| formula | space group | theory | remark | calculated DD-RSH-CAM minimum direct gap minus fundamental gap [eV] |
|---|---|---|---|---|
| monoclinic Cu₂ZnIn₂S₅ | Cm | DD-RSH-CAM with spin-orbit coupling | - | 0.00 |
| cubic Tl₃TaSe₄ (thallium tantalum selenide) | I-43m | DD-RSH-CAM with spin-orbit coupling | - | 0.08 |
| calcite-type InBO3 | R-3c | DD-RSH-CAM with spin-orbit coupling | - | 0.52 |
| triclinic ScMoO₄ | P-1 | DD-RSH-CAM with spin-orbit coupling | - | 0.00 |
| trigonal CaMg₂N₂ (calcium magnesium nitride) | P-3m1 | DD-RSH-CAM | - | 0.00 |
| cubic Sc₂Ti₂O₇ | Fd-3m | DD-RSH-CAM | - | 0.07 |
| monoclinic Ba₃Nd₄O₉ | Cc | DD-RSH-CAM | 4f levels left out | 0.06 |
| monoclinic Rb₂Pb₂Se₃ | P2₁/c | DD-RSH-CAM with spin-orbit coupling | - | 0.35 |